{"formula": "elementary step Al(CH3)3* → Al(CH3)2* + CH3* over the Al termination of Al3Ta(110) in the presence of preadsorbed iodine (5.7 atoms/nm²)", "case": "surface cell area 1.4 nm²", "xc": "RPBE//rev-vdW-DF2", "remark": "an adsorbed state may be short-lived; the layer rearranges into a higher form than its reference, and a lower one may exist; only an estimate, as no saddle converged", "reverse activation energy relative to the separately adsorbed products [eV]": 0.57}
{"formula": "sapphire (Al2O3)", "case": "Ta_i, Q = +1, S = 1, ~S6", "xc": "hybrid DFT (HSE06)", "summed spin population Σρ(Al) [electrons]": 0.13, "summed spin population Σρ(O) [electrons]": 0.55, "summed spin population Σρ(Ta) [electrons]": 1.31}